* Sc2O2BrI (P4mm): MS1 CBM effective mass 2.48 m_e